DFT results

Q: What does r²SCAN give for monoclinic Mo2MgO7 in P2_1?
A: The net magnetization is 0.00 μ_B/atom.

Q: What does r²SCAN give for orthorhombic SnHfO4 in Pmmm (temperature: 300, grain: 20)?
A: The lattice thermal conductivity κL in the c direction at 300 K from the phonon BTE with the r2SCAN functional is 37.03 W/m·K.

Q: What does r²SCAN give for Ba3Ru2O10 in Cm?
A: The bulk modulus is 41 GPa.

Task: estimate the r2SCAN+rVV10 result for rhombohedral SnAuPtMg2Sb in R3m.
Answer: calculated electronic band gap 0.00 eV

Q: What does r²SCAN give for trigonal Si7P9H3 in P3?
A: The net magnetization is 0.00 μ_B/atom.

Task: estimate the r2SCAN+rVV10 result for a (100)-oriented surface of tetragonal BiCa5LiS2F10 in I4mm.
Answer: surface energy γ 0.75 J m-2

Q: What does GGA-PBEsol give for Hf3BeB5 in P-62m?
A: The net magnetization is 0.00 μ_B/atom.

Task: estimate the r²SCAN result for rhombohedral Ga7GeO12 in R-3.
Answer: calculated density 6.12 g cm⁻³, energy relative to competing phases 169 meV per atom, E_coh 4.75 eV atom⁻¹ and density of states at the Fermi energy 0.05 per eV per atom